Simulation summary

| Compound | Symmetry | Case | Theory | Remark | Result |
|---|---|---|---|---|---|
| ZrSrF₆ | Cmme | interstitial zirconium | r2SCAN with HSE06 band edges | further charges may be stable | emission width at 300 K (hole capture at charge +3) 0.80 eV |
| RhZnF₅ (111̄) | C2/c | terminated by half a plane of Rh, with F beneath | DFT-r2SCAN | - | surface energy 0.7 J/m² |
| Ta₃O₇F (100) | Cmmm | terminated by 2 O, with Ta₃O₃F beneath, from the bulk band edges | DFT-r2SCAN | - | ionization energy 7.8 eV |
| IrRhHf₂As₂ | Pm | oxygen dopant on an arsenic site, Wyckoff 1a (0.88, 0, 0.63), at the chemical potential limit that most favors the defect | r2SCAN with HSE06 band edges | further charges may be stable | formation energy with Fermi level in mid gap 5.34 eV |
| Pd₅ScS (100) | P4/mmm | terminated by half a plane of ScPd₂, with Pd₃S beneath | DFT-r2SCAN | - | outer atoms move out from slab middle (Sc) -0.23 Å; outer atoms move out from slab middle (Pd) -0.10 Å |
| Li₄CaB₂O₆ | Pnnm | oxygen vacancy, Wyckoff site 4g, x = 0.07, y = 0.65, z = 0 | r2SCAN with HSE06 band edges | further charges may be stable | emission width at 300 K (hole capture at charge 0) 0.91 eV |
| β-Ga2Se3 | Cc | Fe on Ga's site, site 4a at 0.03 0.25 0.5 | DFT-HSE06 | - | transition level above valence band (0/-1) 0.75 eV; transition level below conduction band (0/-1) 1.36 eV |
| La₆P₂Se₃S | C2/m | neutral sulfur vacancy, sulfur chemical potential at its upper limit | r2SCAN+rVV10 | - | formation energy 5.6 eV |
| trigonal Mg₃Sb₂ | - | nitrogen dopant on an antimony site, at the chemical potential limit most favorable to the defect | r2SCAN+rVV10 with HSE06 band edges | - | formation energy with Fermi level at valence band top (charge 0) 1.61 eV |
| TbTaO4 | C2/c | Co on Ta's site, in the growth that favours it most | r2SCAN with HSE06 band edges | - | formation energy with Fermi level at valence band top (charge -3) 9.97 eV; formation energy with Fermi level at valence band top (charge -4) 15.76 eV |
| AlTmB₄ | Pbam | single Al ↔ B site swap, charge: 0 | DFT-r2SCAN | - | energy to exchange two nearby atoms 3.71 eV |
| Ru₂HfY (100) | P4/mmm | terminated by half a plane of YHf, with 2 Ru beneath | DFT-r2SCAN | - | tensile surface stress averaged over directions 0.8 N/m |
| PtY₃ (100) | Pnma | Y-terminated, with Pt beneath | DFT-r2SCAN | - | surface energy 1.2 J/m² |
| V₂NiS₄ (100) | C2/m | terminated by half a plane of Ni, with S beneath | DFT-r2SCAN | - | work function 5.0 eV |
| RuFe₄Nb (110) | F4̄3m | terminated by 2 Fe, with NbFe₂Ru beneath | DFT-r2SCAN | - | work function 4.0 eV |
| double perovskite ScCa₂SbO₆ | - | scandium-on-antimony antisite | r2SCAN with HSE06 band edges | further charges may be stable | zero phonon line (electron capture at charge -1) 4.28 eV; relaxation energy (electron capture at charge -1) 1.08 eV; mean phonon energy (electron capture at charge -1) 59 meV; lower bound on the Huang Rhys factor (electron capture at charge -1) 18.5; classical barrier to nonradiative capture (electron capture at charge -1) 2.35 eV; emission peak if radiative (electron capture at charge -1) 3.20 eV |